DFT results

Formula	System	Method	Remark	Result
reaction Ru(acac)2(CO)2* → Ru(CH3C(O)CHC(CH2)O)(acac)(CO)2* + H* on Ru(0001) precovered with 1.9 acac per nm²	1.59 nm² cell, acac: acetylacetonate	optB88-vdW//rev-vdW-DF2	the same calculation in rev-vdW-DF2 missed its lab check on clean surfaces' barriers; any barrier to entering the layer is left out	apparent activation barrier, referenced to the gas-phase reactant -2.09 eV
the reaction CH3CH(CH3)OH* → CH3C(CH3)OH* + H* on Ir(111) precovered with 11.6 F per nm²	1.03 nm² cell	RPBE//rev-vdW-DF2	the barrier may be too low, as DFT didn't follow the whole path; any barrier to entering the layer is left out	apparent activation barrier, referenced to the gas-phase reactant -0.17 eV
H2O(a) → OH(a) + H(a) on Si-terminated CoSi2(111) predosed to a coverage of 10.8 O atoms/nm²	1.12 nm² cell	rev-vdW-DF2	this method missed its lab check on clean surfaces' barriers; the layer has a lower arrangement that the search missed; the barrier may be too high, as the path starts above the reactants' lowest state; the surface itself rearranges; counts from the reactant's rearranged layer; the top may be too high, as its layer is in a higher form than the reactant's; may include a further rebuilding of the surface	apparent activation barrier, referenced to the gas-phase reactant 0.85 eV; ΔE_TS relative to the clean surface (gas-phase reference for both) 0.81 eV
SiHCl3* dissociation to SiCl3* + H* on the NiSi(111) surface exposing both Ni and Si	-	RPBE//rev-vdW-DF2	-	apparent activation barrier, referenced to the gas-phase reactant 0.72 eV
dissociation of adsorbed SiCl3OC(CH3)(CHC(CH3)(O)) into adsorbed SiCl2OC(CH3)(CHC(CH3)(O)) and an adsorbed Cl atom on the Co/Si-terminated (100) surface of CoSi	-	r2SCAN+rVV10//rev-vdW-DF2	the same calculation in rev-vdW-DF2 missed its lab check; the slab's lower magnetic state isn't used	apparent activation barrier, referenced to the gas-phase reactant -1.68 eV
HCl* → Cl* + H* on Cl-precovered Rh(111) (4.0 Cl atoms/nm²)	1.01 nm² cell	RPBE//rev-vdW-DF2	any barrier to entering the layer is left out; the saddle is mainly another motion than the bond's breaking	apparent activation barrier, referenced to the gas-phase reactant 0.34 eV
Al(N(CH3)2)2(acac)* → Al(N(CH3)2)(acac)* + N(CH3)2* on the Al/Co-terminated CoAl(110) surface	acac: acetylacetonate	RPBE//rev-vdW-DF2	the program warned about an electronic state	apparent activation barrier, referenced to the gas-phase reactant 1.26 eV
surface decomposition of C2H6* to C2H5* + H* on the Si termination of tetragonal-phase WSi2(112)	-	RPBE//rev-vdW-DF2	-	apparent activation barrier, referenced to the gas-phase reactant 1.60 eV